We ran HSE on Mn(Ga)-P(N) in gallium mononitride (GaN) (charge +2, spin 1, about C3v symmetry, nucleus: Ga with 4 N at 1.91 to 2.02 Å, 2.96 Å from the atom with the most spin, mean of 3 alike) (remark: the isotropic part lacks core polarization) and found that its ⁶⁹Ga isotropic hyperfine coupling is 30.4 MHz and its b(⁶⁹Ga) (axial hf term, A∥ = a + 2b) is 2.50 MHz.